First-principles data

Compound & System & Functional & Remark & Ground-state partial charge on Ta from Bader analysis [e] & Bader charge of Ta with the core hole (hole charge included) [e] & Initial-state Ta 4f7/2 CLS range over like atoms (max − min) [eV] \\
\hline
bare Ta(110) & surface Ta atom (bonded to H and 10 Ta, and to Ge of the adsorbate; 0.1 Å above the adsorbate-free surface's top heavy atom; one of 2 alike) beside reacted GeH4 (split into GeH (on Ta) and 3 × H (on Ta)), coverage 0.81 per nm² & r²SCAN on r²SCAN+rVV10 geometries & other products may be lower & 0.34 & -0.41 & 0.35 \\